Simulation summary

Y2ScPd (Pnma) by r2SCAN meta-GGA -> crystallographic density D_x 5.24 g/cc, decomposition energy (negative if stable) 44 meV per atom, atomization energy per atom 4.54 eV/atom, N(E_F) 0.96 per eV per atom